Computed values

r2SCAN meta-GGA predicts that ZnCr2O7 in P21 has a largest shear thickness coupling k2 of 8.7 %, a largest clamped film e31f of 0.32 C/m² and a largest harvesting figure of 2.3 GPa.

r2SCAN meta-GGA gives Ho(TeO3)Cl in Pnma a mean phonon frequency (Ho) of 133 cm-1, a mean phonon frequency (Te) of 183 cm-1, a mean phonon frequency (Cl) of 135 cm-1 and a mean phonon frequency (O) of 428 cm-1.

r2SCAN meta-GGA predicts that hexagonal GaSrSbO in P63mc, no. 186 has an electronic permittivity of 8.09, an ionic permittivity of 5.24, a refractive index of 2.84, a birefringence of 0.831, a reflectance below the gap of 0.230 and an electronic polarisability of 15.9 Å³ per formula unit.

r2SCAN meta-GGA gives Mg2SiO4 in Fd-3m (at 600 K) a lattice thermal conductivity of 15 W/(m K), an isotopically pure lattice thermal conductivity of 15 W/(m K), a lattice thermal conductivity in 100 nm grains of 11 W/(m K), a lattice thermal diffusivity of 3.8 mm²/s, an isochoric heat capacity of 3.92 MJ/(m³ K) and a heat capacity weighted anharmonic linewidth percent of frequency of 2.0.